Computed values

Crystal	System	Functional	Remark	Result
a-In–Ga–Zn–O with cation ratio In:Ga:Zn = 1:3:6	O atom (bonded to 2 In and 1 Zn; 3.05 Å from the defect) at interstitial H (charge -1; as a hydroxyl; nearest metals Ga at 2.4 Å, Zn at 2.6 Å, In at 2.7 Å, In at 2.7 Å and Zn at 3.0 Å)	DFT (r2SCAN)	not checked against measurements; a learned potential made the glass; metals trap two of the electrons, and in HSE06 such forms are almost never as stable as charge +1; without the cell's charged background, about 0.2 eV higher per unit of positive charge; with the core hole its sign may differ	O 1s binding energy shift without final-state effects, relative to the O average in the defect-free film -0.42 eV; defect-induced initial-state shift in the O 1s binding energy of the same atom 0.02 eV
a-In–Ga–Zn–O with cation ratio In:Ga:Zn = 1:1:2	O atom (of a hydroxyl; neighbours Ga at 1.88 Å (which has 4 O), Zn at 1.99 Å (3 O); H at 0.983 Å; 0.98 Å from the defect) at an O vacancy holding two H (charge +2; as one H on metal and a hydroxyl; the missing O was bonded to 2 In and 2 Zn; nearest metals Zn at 1.8 Å, In at 2.1 Å, In at 2.4 Å, Zn at 3.0 Å and Ga at 3.4 Å)	DFT (r2SCAN)	not checked against measurements; a learned potential made the glass; without the cell's charged background, about 0.2 eV higher per unit of positive charge; with the core hole its sign may differ	O 1s binding energy shift without final-state effects, relative to the O average in the defect-free film 0.70 eV; defect-induced initial-state shift in the O 1s binding energy of the same atom 1.36 eV
a-InGaZnO₄	O atom (bonded to 2 Ga and 1 Zn; 3.07 Å from the defect) at an O vacancy holding two H (charge +2; as one H on metal and a hydroxyl; the missing O was bonded to 1 Ga and 3 Zn; nearest metals Zn at 1.8 Å, Zn at 1.9 Å, Zn at 2.7 Å, Ga at 3.1 Å and In at 3.4 Å)	DFT (r2SCAN)	not checked against measurements; a learned potential made the glass; without the cell's charged background, about 0.2 eV higher per unit of positive charge; with the core hole its sign may differ	O 1s binding energy shift without final-state effects, relative to the O average in the defect-free film -0.44 eV; defect-induced initial-state shift in the O 1s binding energy of the same atom 0.10 eV
a-In–Ga–Zn–O with cation ratio In:Ga:Zn = 1:3:2	O atom (bonded to 2 Ga and 1 Zn; 3.80 Å from the defect) at an O vacancy (charge +2; the missing O was bonded to 1 Ga and 2 Zn; nearest metals Zn at 2.4 Å, Zn at 2.6 Å, Ga at 2.8 Å, Ga at 3.4 Å and Ga at 3.4 Å)	DFT (r2SCAN)	not checked against measurements; a learned potential made the glass; without the cell's charged background, about 0.2 eV higher per unit of positive charge; with the core hole its sign may differ	O 1s binding energy shift without final-state effects, relative to the O average in the defect-free film 0.15 eV; defect-induced initial-state shift in the O 1s binding energy of the same atom 0.25 eV
amorphous In-Zn oxide (In:Zn = 1:1)	O atom (bonded to 2 In and 1 Zn; 2.57 Å from the defect) at an O vacancy (charge +2; the missing O was bonded to 2 In and 1 Zn; nearest metals In at 2.1 Å, Zn at 2.2 Å, In at 2.3 Å, Zn at 2.9 Å and In at 2.9 Å)	DFT (r2SCAN)	not checked against measurements; a learned potential made the glass; without the cell's charged background, about 0.2 eV higher per unit of positive charge; with the core hole its sign may differ	O 1s binding energy shift without final-state effects, relative to the O average in the defect-free film 0.10 eV; defect-induced initial-state shift in the O 1s binding energy of the same atom 0.49 eV
amorphous In-Ga oxide (In:Ga = 2:1)	O atom (bonded to 1 In and 2 Ga; 3.81 Å from the defect) at interstitial H (charge -1; as H on metal; nearest metals Ga at 1.5 Å, Ga at 2.6 Å, Ga at 2.9 Å, In at 2.9 Å and In at 3.3 Å)	DFT (r2SCAN)	not checked against measurements; a learned potential made the glass; usually not the lowest form at this charge; includes a lasting rearrangement of the glass; without the cell's charged background, about 0.2 eV higher per unit of positive charge; with the core hole its sign may differ	O 1s binding energy shift without final-state effects, relative to the O average in the defect-free film 0.03 eV; defect-induced initial-state shift in the O 1s binding energy of the same atom -0.52 eV
a-In–Ga–Zn–O with cation ratio In:Ga:Zn = 1:2:1	O atom (bonded to 1 In, 2 Ga and 1 Zn; 3.17 Å from the defect) at an O vacancy (charge 0; the missing O was bonded to 1 Ga and 3 Zn; nearest metals Zn at 1.5 Å, Zn at 1.6 Å, Zn at 1.6 Å, Ga at 2.7 Å and In at 3.5 Å)	DFT (r2SCAN)	not checked against measurements; a learned potential made the glass; with the core hole its sign may differ	O 1s binding energy shift without final-state effects, relative to the O average in the defect-free film -0.07 eV; defect-induced initial-state shift in the O 1s binding energy of the same atom -0.19 eV
a-In–Ga–Zn–O with cation ratio In:Ga:Zn = 2:1:1	O atom (bonded to 3 In; 3.04 Å from the defect) at interstitial H (charge -1; as H on metal; nearest metals In at 1.9 Å, In at 1.9 Å, In at 2.9 Å, Zn at 3.3 Å and Ga at 3.4 Å)	DFT (r2SCAN)	not checked against measurements; a learned potential made the glass; usually not the lowest form at this charge; without the cell's charged background, about 0.2 eV higher per unit of positive charge; with the core hole its sign may differ	O 1s binding energy shift without final-state effects, relative to the O average in the defect-free film -0.61 eV; defect-induced initial-state shift in the O 1s binding energy of the same atom 0.23 eV
amorphous In-Ga oxide (In:Ga = 1:2)	O atom (bonded to 2 In and 1 Ga; to 2 In and 2 Ga without the defect; 3.16 Å from the defect) at an O vacancy (charge 0; the missing O was bonded to 4 Ga; nearest metals Ga at 1.8 Å, Ga at 2.1 Å, Ga at 2.3 Å, Ga at 2.3 Å and Ga at 3.2 Å)	DFT (r2SCAN)	not checked against measurements; a learned potential made the glass; with the core hole its sign may differ	O 1s binding energy shift without final-state effects, relative to the O average in the defect-free film -0.35 eV; defect-induced initial-state shift in the O 1s binding energy of the same atom -0.23 eV
a-In–Ga–Zn–O with cation ratio In:Ga:Zn = 4:2:3	O atom (bonded to 2 In and 2 Zn; 3.37 Å from the defect) at interstitial H (charge -1; as a hydroxyl; nearest metals Zn at 2.3 Å, Zn at 2.5 Å, Zn at 2.7 Å, In at 2.7 Å and In at 2.8 Å)	DFT (r2SCAN)	not checked against measurements; a learned potential made the glass; it may ionize in a larger cell; metals trap two of the electrons, and in HSE06 such forms are almost never as stable as charge +1; without the cell's charged background, about 0.2 eV higher per unit of positive charge; with the core hole its sign may differ	O 1s binding energy shift without final-state effects, relative to the O average in the defect-free film -0.30 eV; defect-induced initial-state shift in the O 1s binding energy of the same atom 0.06 eV
a-In–Ga–Zn–O with cation ratio In:Ga:Zn = 2:3:1	O atom (bonded to 3 Ga; 3.59 Å from the defect) at interstitial H (charge +1; as a hydroxyl; nearest metals Ga at 2.6 Å, Zn at 2.6 Å, Ga at 2.6 Å, Ga at 2.9 Å and Ga at 3.3 Å)	DFT (r2SCAN)	not checked against measurements; a learned potential made the glass; without the cell's charged background, about 0.2 eV higher per unit of positive charge; with the core hole its sign may differ	O 1s binding energy shift without final-state effects, relative to the O average in the defect-free film 0.82 eV; defect-induced initial-state shift in the O 1s binding energy of the same atom 0.02 eV
a-Ga₂O₃	O atom (bonded to 4 Ga; to 3 Ga without the defect; 3.76 Å from the defect) at interstitial H (charge -1; as a hydroxyl; nearest metals Ga at 2.2 Å, Ga at 2.7 Å, Ga at 3.0 Å, Ga at 3.2 Å and Ga at 3.3 Å)	DFT (r2SCAN)	not checked against measurements; a learned potential made the glass; metals trap two of the electrons, and in HSE06 such forms are almost never as stable as charge +1; includes a lasting rearrangement of the glass; without the cell's charged background, about 0.2 eV higher per unit of positive charge; with the core hole its sign may differ	O 1s binding energy shift without final-state effects, relative to the O average in the defect-free film -0.51 eV; defect-induced initial-state shift in the O 1s binding energy of the same atom -0.09 eV
amorphous indium-gallium oxide (1:1 In:Ga)	O atom (bonded to 1 In and 2 Ga; 3.35 Å from the defect) at an O vacancy holding two H (charge +2; as one H on metal and a hydroxyl; the missing O was bonded to 2 In and 1 Ga; nearest metals Ga at 1.9 Å, In at 2.3 Å, In at 2.3 Å, Ga at 3.6 Å and In at 3.7 Å)	DFT (r2SCAN)	not checked against measurements; a learned potential made the glass; without the cell's charged background, about 0.2 eV higher per unit of positive charge; with the core hole its sign may differ	O 1s binding energy shift without final-state effects, relative to the O average in the defect-free film 0.39 eV; defect-induced initial-state shift in the O 1s binding energy of the same atom 0.10 eV
amorphous indium-gallium oxide (3:1 In:Ga)	O atom (bonded to 2 In and 1 Ga; 3.92 Å from the defect) at an O vacancy (charge +2; the missing O was bonded to 3 In; nearest metals In at 2.3 Å, In at 2.4 Å, In at 2.5 Å, In at 2.8 Å and Ga at 3.7 Å)	DFT (r2SCAN)	not checked against measurements; a learned potential made the glass; without the cell's charged background, about 0.2 eV higher per unit of positive charge; with the core hole its sign may differ	O 1s binding energy shift without final-state effects, relative to the O average in the defect-free film -0.02 eV; defect-induced initial-state shift in the O 1s binding energy of the same atom 0.05 eV
amorphous In-Ga-Zn oxide (In:Ga:Zn = 2:2:1)	O atom (bonded to 2 In, 1 Ga and 1 Zn; 3.43 Å from the defect) at interstitial H (charge +1; as a hydroxyl; nearest metals Ga at 2.4 Å, In at 2.5 Å, Zn at 2.8 Å, Ga at 2.9 Å and In at 3.4 Å)	DFT (r2SCAN)	not checked against measurements; a learned potential made the glass; without the cell's charged background, about 0.2 eV higher per unit of positive charge; with the core hole its sign may differ	O 1s binding energy shift without final-state effects, relative to the O average in the defect-free film 0.30 eV; defect-induced initial-state shift in the O 1s binding energy of the same atom 0.13 eV
a-In–Ga–Zn–O with cation ratio In:Ga:Zn = 10:1:1	O atom (neighbours In at 2.04 Å (which has 5 O), In at 2.08 Å (6 O), In at 2.09 Å (5 O)), defect-free, quenched sample 4	DFT (r2SCAN)	not checked against measurements; a learned potential made the glass	O 1s binding energy shift without final-state effects, relative to the O average in the defect-free film -0.35 eV
amorphous indium-zinc oxide (5:1 In:Zn)	O atom (bonded to 3 In and 1 Zn; 3.04 Å from the defect) at an O vacancy (charge +2; the missing O was bonded to 1 In and 2 Zn; nearest metals In at 2.4 Å, Zn at 2.4 Å, Zn at 2.7 Å, In at 3.6 Å and In at 3.7 Å)	DFT (r2SCAN)	not checked against measurements; a learned potential made the glass; without the cell's charged background, about 0.2 eV higher per unit of positive charge; with the core hole its sign may differ	O 1s binding energy shift without final-state effects, relative to the O average in the defect-free film 0.64 eV; defect-induced initial-state shift in the O 1s binding energy of the same atom 0.62 eV